Computed values

Formula & Symmetry & Case & Theory & Remark & Result & expt. \\
\hline
CaSc$_{2}$SnO$_{6}$ & R3, rhombohedral & - & DFT (r2SCAN) & - & crystallographic density D$_{x}$ 4.604 g/cm³; average nearest-neighbor distance 2.074 Å; lattice parameter along the a axis 5.447 Å; c-axis length 14.52 Å; average distance from the Sc site to its 6 nearest neighbors 2.137 Å & - \\
Bi$_{2}$TlO$_{4}$F & C2/m, monoclinic & in the unit cell of Bi$_{2}$InO$_{4}$F & r2SCAN+D3(BJ) & - & ε$_{s}$ 33.2 & - \\
MgMoO$_{4}$ & Cmcm, orthorhombic & - & DFT-LDA & doubtful: it includes the strain energy of another functional's geometry & formation energy per atom -2.56 eV per atom & MgMoO4 (C2/m): formation enthalpy -335.5 kcal/mol (298 K) \\
AlSnSeS & Ima2, orthorhombic & - & hybrid DFT (HSE06) & - & atomic volume 25.3 Å^3/atom & - \\